DFT results

1. body-centered cubic vanadium: GGA-PBEsol (remark: not checked against measurements) ballistic conductance per area (across the (001) plane) 2.28 ×10¹⁵ S/m², ballistic conductance per area (across the (110) plane) 2.20 ×10¹⁵ S/m², ballistic conductance per area (across the (111) plane) 2.20 ×10¹⁵ S/m², ballistic conductance per area (mean over all planes) 2.22 ×10¹⁵ S/m²
2. P-Ti3AlC, r2SCAN-optimized geometry: r²SCAN (remark: the lattice has imaginary phonons at 295 K in one or more functionals) ballistic conductance per area (across the (001) plane) 0.482 ×10¹⁵ S/m², ballistic conductance per area (across the (110) plane) 0.443 ×10¹⁵ S/m², ballistic conductance per area (across the (111) plane) 0.444 ×10¹⁵ S/m²
3. CaAgBi (P6_3/mmc, #194), r2SCAN-optimized geometry: LAK (remark: without dispersion, so weakly bound layers or chains may lie too far apart; its Fermi surface is small, so slight doping could change this greatly) ballistic conductance per area (across the (0001) plane) 0.00805 ×10¹⁵ S/m², ballistic conductance per area (across the (10-10) plane) 0.0154 ×10¹⁵ S/m², ballistic conductance per area (across the (11-20) plane) 0.0157 ×10¹⁵ S/m², ballistic conductance per area (across the (10-11) plane) 0.0142 ×10¹⁵ S/m²
4. NbS (P-6m2): r²SCAN (remark: not checked against measurements) ballistic conductance per area (across the (0001) plane) 1.07 ×10¹⁵ S/m², ballistic conductance per area (across the (10-10) plane) 0.813 ×10¹⁵ S/m², ballistic conductance per area (across the (11-20) plane) 0.816 ×10¹⁵ S/m², ballistic conductance per area (across the (10-11) plane) 0.940 ×10¹⁵ S/m², ballistic conductance per area (mean over all planes) 0.910 ×10¹⁵ S/m²
5. B33 ZrNi (Cmcm), r2SCAN structure, axes a < c < b: HSE (remark: the lattice has imaginary phonons at 295 K in one or more functionals) ballistic conductance per area (across the (001) plane) 0.377 ×10¹⁵ S/m², ballistic conductance per area (across the (100) plane) 0.518 ×10¹⁵ S/m², ballistic conductance per area (across the (010) plane) 0.416 ×10¹⁵ S/m², ballistic conductance per area (across the (110) plane) 0.513 ×10¹⁵ S/m², ballistic conductance per area (across the (101) plane) 0.489 ×10¹⁵ S/m², ballistic conductance per area (across the (011) plane) 0.386 ×10¹⁵ S/m²
6. CaCuIn2 (Cmcm, #63), after r2SCAN structural relaxation, unit cell with a < c < b: HSE ballistic conductance per area (across the (111) plane) 0.408 ×10¹⁵ S/m²
7. TaRhTe4 (Pmn2_1, #31), crystal structure from r²SCAN, cell edges a, b, c in order of increasing length: HSE (remark: without dispersion, so weakly bound layers or chains may lie too far apart; its Fermi surface is small, so slight doping could change this greatly; this method found a gap on its coarse mesh, which may be false) ballistic conductance per area (across the (111) plane) 0.0387 ×10¹⁵ S/m²
8. ZrSn2 (Fddd), r2SCAN structure, axes a < b < c: r2SCAN with spin–orbit coupling ballistic conductance per area (across the (111) plane) 0.422 ×10¹⁵ S/m²
9. TiNiAs (Pnma, #62), at the r2SCAN equilibrium geometry, lattice constants ordered b < a < c: LAK ballistic conductance per area (across the (111) plane) 0.333 ×10¹⁵ S/m²
10. Pd2As (P-62m), r2SCAN structure: r2SCAN with spin–orbit coupling ballistic conductance per area (across the (0001) plane) 0.473 ×10¹⁵ S/m², ballistic conductance per area (across the (10-10) plane) 0.514 ×10¹⁵ S/m², ballistic conductance per area (across the (11-20) plane) 0.517 ×10¹⁵ S/m², ballistic conductance per area (across the (10-11) plane) 0.483 ×10¹⁵ S/m²
11. TiNi2Cu (Pmmn), r2SCAN structure, axes a < c < b: HSE ballistic conductance per area (across the (111) plane) 0.618 ×10¹⁵ S/m²
12. Ta5Ge3 (I4/mcm, #140), r2SCAN-optimized geometry: LAK ballistic conductance per area (across the (001) plane) 0.284 ×10¹⁵ S/m², ballistic conductance per area (across the (100) plane) 0.231 ×10¹⁵ S/m², ballistic conductance per area (across the (110) plane) 0.234 ×10¹⁵ S/m², ballistic conductance per area (across the (101) plane) 0.280 ×10¹⁵ S/m², ballistic conductance per area (across the (111) plane) 0.277 ×10¹⁵ S/m²
13. NaZn4Sb3 (P6_3/mmc, #194), r2SCAN-optimized geometry: r²SCAN (remark: its Fermi surface is small, so slight doping could change this greatly; it has a gap, or nearly one, in some functional, so may be no metal) ballistic conductance per area (across the (0001) plane) 0.00731 ×10¹⁵ S/m², ballistic conductance per area (across the (10-10) plane) 0.0230 ×10¹⁵ S/m², ballistic conductance per area (across the (11-20) plane) 0.0234 ×10¹⁵ S/m², ballistic conductance per area (across the (10-11) plane) 0.0228 ×10¹⁵ S/m²
14. Y6Pt13Ga4 (Im-3m), r2SCAN structure: r2SCAN with spin–orbit coupling ballistic conductance per area (across the (001) plane) 0.203 ×10¹⁵ S/m², ballistic conductance per area (across the (110) plane) 0.213 ×10¹⁵ S/m², ballistic conductance per area (across the (111) plane) 0.219 ×10¹⁵ S/m²
15. TaCoB2 (Pnma, #62), at the r2SCAN equilibrium geometry, lattice constants ordered b < a < c: r2SCAN with spin–orbit coupling ballistic conductance per area (across the (001) plane) 0.244 ×10¹⁵ S/m², ballistic conductance per area (across the (100) plane) 0.207 ×10¹⁵ S/m², ballistic conductance per area (across the (010) plane) 0.236 ×10¹⁵ S/m², ballistic conductance per area (across the (110) plane) 0.240 ×10¹⁵ S/m², ballistic conductance per area (across the (101) plane) 0.233 ×10¹⁵ S/m², ballistic conductance per area (across the (011) plane) 0.242 ×10¹⁵ S/m²
16. SrIrIn2 (Cmcm, #63), after r2SCAN structural relaxation, unit cell with a < c < b: GGA-PBEsol ballistic conductance per area (across the (001) plane) 0.449 ×10¹⁵ S/m², ballistic conductance per area (across the (100) plane) 0.513 ×10¹⁵ S/m², ballistic conductance per area (across the (010) plane) 0.267 ×10¹⁵ S/m², ballistic conductance per area (across the (110) plane) 0.491 ×10¹⁵ S/m², ballistic conductance per area (across the (101) plane) 0.501 ×10¹⁵ S/m², ballistic conductance per area (across the (011) plane) 0.417 ×10¹⁵ S/m²
17. tantalum monoboride (TaB) (Cmcm, #63): HSE (remark: not checked against measurements) ballistic conductance per area (across the (001) plane) 0.555 ×10¹⁵ S/m², ballistic conductance per area (across the (100) plane) 0.439 ×10¹⁵ S/m², ballistic conductance per area (across the (010) plane) 0.546 ×10¹⁵ S/m², ballistic conductance per area (across the (110) plane) 0.456 ×10¹⁵ S/m², ballistic conductance per area (across the (101) plane) 0.484 ×10¹⁵ S/m², ballistic conductance per area (across the (011) plane) 0.556 ×10¹⁵ S/m²
18. La3Pd4Ge4 (Immm, #71), crystal structure from r²SCAN, cell edges a, b, c in order of increasing length: HSE ballistic conductance per area (across the (111) plane) 0.480 ×10¹⁵ S/m²
19. Re3N (P-6m2), r2SCAN structure: HSE ballistic conductance per area (across the (0001) plane) 0.978 ×10¹⁵ S/m², ballistic conductance per area (across the (10-10) plane) 0.707 ×10¹⁵ S/m², ballistic conductance per area (across the (11-20) plane) 0.718 ×10¹⁵ S/m², ballistic conductance per area (across the (10-11) plane) 0.795 ×10¹⁵ S/m²
20. Ta3S2 (Aem2), r2SCAN structure, axes c < a < b: r2SCAN with spin–orbit coupling (remark: its Fermi surface is small, so slight doping could change this greatly) ballistic conductance per area (across the (111) plane) 0.0255 ×10¹⁵ S/m²
21. Hf2Zn (I4/mmm, #139), r2SCAN-optimized geometry: HSE ballistic conductance per area (across the (001) plane) 0.378 ×10¹⁵ S/m², ballistic conductance per area (across the (100) plane) 0.636 ×10¹⁵ S/m², ballistic conductance per area (across the (110) plane) 0.640 ×10¹⁵ S/m², ballistic conductance per area (across the (101) plane) 0.623 ×10¹⁵ S/m², ballistic conductance per area (across the (111) plane) 0.636 ×10¹⁵ S/m²
22. calcium nickel nitride (CaNiN) (P4_2/mmc, #131): RPBE (remark: not checked against measurements) ballistic conductance per area (across the (001) plane) 0.0629 ×10¹⁵ S/m², ballistic conductance per area (across the (100) plane) 0.588 ×10¹⁵ S/m², ballistic conductance per area (across the (110) plane) 0.713 ×10¹⁵ S/m², ballistic conductance per area (across the (101) plane) 0.528 ×10¹⁵ S/m², ballistic conductance per area (across the (111) plane) 0.673 ×10¹⁵ S/m², ballistic conductance per area (mean over all planes) 0.520 ×10¹⁵ S/m²
23. ZrAu3 (Pmmn, #59), axes labelled so that a is shorter than b: r²SCAN (remark: not checked against measurements) ballistic conductance per area (across the (001) plane) 0.403 ×10¹⁵ S/m², ballistic conductance per area (across the (100) plane) 0.477 ×10¹⁵ S/m², ballistic conductance per area (across the (010) plane) 0.706 ×10¹⁵ S/m², ballistic conductance per area (across the (110) plane) 0.549 ×10¹⁵ S/m², ballistic conductance per area (across the (101) plane) 0.472 ×10¹⁵ S/m², ballistic conductance per area (across the (011) plane) 0.558 ×10¹⁵ S/m²
24. YCoIn5 (P4/mmm), r2SCAN structure: HSE ballistic conductance per area (across the (001) plane) 0.309 ×10¹⁵ S/m², ballistic conductance per area (across the (100) plane) 0.415 ×10¹⁵ S/m², ballistic conductance per area (across the (110) plane) 0.449 ×10¹⁵ S/m², ballistic conductance per area (across the (101) plane) 0.404 ×10¹⁵ S/m², ballistic conductance per area (across the (111) plane) 0.428 ×10¹⁵ S/m²
25. YMgPd (P-62m, #189), r2SCAN-optimized geometry: HSE ballistic conductance per area (across the (0001) plane) 0.587 ×10¹⁵ S/m², ballistic conductance per area (across the (10-10) plane) 0.330 ×10¹⁵ S/m², ballistic conductance per area (across the (11-20) plane) 0.330 ×10¹⁵ S/m², ballistic conductance per area (across the (10-11) plane) 0.552 ×10¹⁵ S/m²
26. β-calcium: TASK (remark: not checked against measurements; the lattice has imaginary phonons at 295 K in one or more functionals) ballistic conductance per area (across the (001) plane) 0.648 ×10¹⁵ S/m², ballistic conductance per area (across the (110) plane) 0.629 ×10¹⁵ S/m², ballistic conductance per area (across the (111) plane) 0.615 ×10¹⁵ S/m², ballistic conductance per area (mean over all planes) 0.633 ×10¹⁵ S/m²
27. HfOsGe (P-62m), r2SCAN structure: r²SCAN ballistic conductance per area (across the (0001) plane) 0.753 ×10¹⁵ S/m², ballistic conductance per area (across the (10-10) plane) 0.234 ×10¹⁵ S/m², ballistic conductance per area (across the (11-20) plane) 0.232 ×10¹⁵ S/m², ballistic conductance per area (across the (10-11) plane) 0.656 ×10¹⁵ S/m²
28. RhGe4 (P3121), r2SCAN structure: HSE ballistic conductance per area (across the (0001) plane) 0.282 ×10¹⁵ S/m², ballistic conductance per area (across the (10-10) plane) 0.156 ×10¹⁵ S/m², ballistic conductance per area (across the (11-20) plane) 0.154 ×10¹⁵ S/m², ballistic conductance per area (across the (10-11) plane) 0.208 ×10¹⁵ S/m²
29. C40 vanadium disilicide (P6_222, #180): GGA-PBEsol (remark: not checked against measurements) ballistic conductance per area (across the (0001) plane) 0.450 ×10¹⁵ S/m², ballistic conductance per area (across the (10-10) plane) 0.435 ×10¹⁵ S/m², ballistic conductance per area (across the (11-20) plane) 0.440 ×10¹⁵ S/m², ballistic conductance per area (across the (10-11) plane) 0.472 ×10¹⁵ S/m², ballistic conductance per area (mean over all planes) 0.464 ×10¹⁵ S/m²
30. Ba3Al2Ge2 (Immm, #71), crystal structure from r²SCAN, cell edges a, b, c in order of increasing length: r²SCAN ballistic conductance per area (across the (001) plane) 0.0461 ×10¹⁵ S/m², ballistic conductance per area (across the (100) plane) 0.241 ×10¹⁵ S/m², ballistic conductance per area (across the (010) plane) 0.158 ×10¹⁵ S/m², ballistic conductance per area (across the (110) plane) 0.224 ×10¹⁵ S/m², ballistic conductance per area (across the (101) plane) 0.235 ×10¹⁵ S/m², ballistic conductance per area (across the (011) plane) 0.153 ×10¹⁵ S/m²
31. TaRh2 (Pnma, #62), at the r2SCAN equilibrium geometry, lattice constants ordered b < a < c: GGA-PBEsol ballistic conductance per area (across the (111) plane) 0.310 ×10¹⁵ S/m²
32. Ca3Al2Si2 (Immm, #71), crystal structure from r²SCAN, cell edges a, b, c in order of increasing length: r²SCAN ballistic conductance per area (across the (001) plane) 0.0628 ×10¹⁵ S/m², ballistic conductance per area (across the (100) plane) 0.267 ×10¹⁵ S/m², ballistic conductance per area (across the (010) plane) 0.216 ×10¹⁵ S/m², ballistic conductance per area (across the (110) plane) 0.257 ×10¹⁵ S/m², ballistic conductance per area (across the (101) plane) 0.261 ×10¹⁵ S/m², ballistic conductance per area (across the (011) plane) 0.212 ×10¹⁵ S/m²